PW91 run on In4AlGaPAs5 (space group Cm) (remark: doubtful: it includes the strain energy of another functional's geometry) finished: energy of mixing from In4Ga2PAs5 and In4Al2PAs5 in the Cm structure = 0.669 meV/atom